DFT results

According to r2SCAN meta-GGA, Ca4HfAs4 (P-1, #2) has a formation energy of -1.3 eV per atom. At the r2SCAN meta-GGA level, Sr2RuO5 (Cmce, #64) shows an atomic volume of 13 Å3/atom. At the r2SCAN+rVV10 level, Sn2SiTe6 (P-31m, #162) shows a mass density of 6.07 g/cm^3, an energy above the convex hull of competing phases of 143 meV per atom, an E_coh of 3.00 eV per atom and a DOS at the Fermi level of 0.51 per eV per atom. According to r2SCAN meta-GGA, Co2In2Si3 (R-3m, #166) has an atomic volume of 16 Å3/atom. According to r2SCAN+rVV10, LaAu2Sb2 (P4/nmm, #129) has a mass density of 10.28 g/cm^3, an E_coh of 4.08 eV per atom and a DOS at the Fermi level of 0.384 per eV per atom. At the r2SCAN meta-GGA level, Mg7Zn2Fe21O39N (Cm) shows a bulk modulus B of 174 GPa. At the r2SCAN+rVV10 level, MgCr2ZrTe5 (C2/m, #12) shows a formation energy of -0.7 eV per atom. At the r2SCAN meta-GGA level, Rh3Te8 (P2/m, #10) shows a formation energy of -0.4 eV per atom. At the r2SCAN+U+rVV10 level, BiNi2TiO6 (C2/m, #12) shows a mass density of 6.11 g/cm^3, an energy above the convex hull of competing phases of 306 meV per atom and a DOS at the Fermi level of 0.05 per eV per atom. At the HSE06 hybrid DFT level, Sr2SnTcO6 (P21/c) shows a calculated electronic band gap of 2.4 eV. According to revTPSS, YMnCo4 (F-43m, #216) has a net magnetic moment μ of 1.6 Bohr magnetons per atom. According to r2SCAN meta-GGA, ScGa2N3 (Imm2, #44) has an atomic volume of 11 Å3/atom. According to r2SCAN meta-GGA, Ni2GeSi (P21/m, #11) has a bulk modulus B of 163 GPa. At the r2SCAN+U level, SrLa2MnO6 (P21, #4) shows an atomic volume of 15 Å3/atom. According to HSE06 hybrid DFT, MgCdGe2P4 (I-4, #82) has a calculated direct gap E_g^dir of 2.19 eV, a mass density of 3.79 g/cm^3 and an energy above the convex hull of competing phases of -1 meV per atom. At the r2SCAN+rVV10 level, La4AsO2 (P1) (remark: the magnetic order is undecided) shows a largest atom-resolved magnetic moment of 0.30 μ_B, a saturation magnetization of 0.02 T and an absolute spin polarisation at the Fermi level of 4 %.